Crystal & Space group & System & Functional & Remark & Result \\
\hline
4H-ZnS & - & biaxially strained by -4.5% in the (0001) plane & PET-MAD-S 1.6+D3(BJ) (machine-learned potential) & - & strain energy 40.95 meV per atom; average in-plane stress (tensile positive) -8.021 GPa \\
BaAgAs & P63/mmc & +1.5% uniaxial strain along [0001] & PBE & - & strain energy 1.004 meV per atom; uniaxial stress (tension positive) 0.834 GPa \\
GeSiN2O & P21, monoclinic & biaxially strained by +2.25% in the (100) plane, cell otherwise fixed & PBE & doubtful & strain energy 10.91 meV per atom \\
HfSnSSe3 & P3m1, trigonal & biaxially strained by -1.5% in the (0001) plane & PET-OMAD-S+D3(BJ) (machine-learned potential) & - & strain energy 4.520 meV per atom; average in-plane stress (tensile positive) -2.193 GPa \\
In6AlGaS8 & Amm2 & +1.2% biaxial strain in the (010) plane & r2SCAN & - & strain energy 1.271 meV per atom; average in-plane stress (tensile positive) 0.681 GPa \\
Sn3Ge5 & Pm & +1.5% shear strain between [100] and [010] & PBEsol & - & strain energy 0.496 meV per atom; τ_shear 0.455 GPa \\
Si6Ge5Sn & Cm, monoclinic & [010], [100] shear strain component = +4.5% & PBE & - & strain energy 6.301 meV per atom; τ_shear 1.861 GPa \\
hexagonal CsMgCl3 & P63/mmc, hexagonal & biaxially strained by +1% in the (0001) plane & PBEsol+D3(BJ) & - & strain energy 0.536 meV per atom; average in-plane stress (tensile positive) 0.481 GPa \\
Sn2HfTiO6 & Amm2 & +1.2% uniaxial strain along [001] & PET-MAD-S 1.6 (machine-learned potential) & - & strain energy 0.632 meV per atom; uniaxial stress (tension positive) 1.240 GPa \\
Ti5VO10 & Amm2, orthorhombic & biaxially strained by +1% in the (001) plane & CHGNet 0.3.0 (machine-learned potential) & - & strain energy 1.025 meV per atom; average in-plane stress (tensile positive) 1.394 GPa \\
CoPt2NiSi4 & Pm & -2% biaxial strain in the (010) plane & MACE-MPA-0 (machine-learned potential) & - & strain energy 7.092 meV per atom; average in-plane stress (tensile positive) -4.323 GPa \\
Mg2PtPd & Fm-3m, cubic & uniaxial strain ε = -1% along [111] & EAM (force field) & - & strain energy 1.195 meV per atom; uniaxial stress (tension positive) -2.209 GPa \\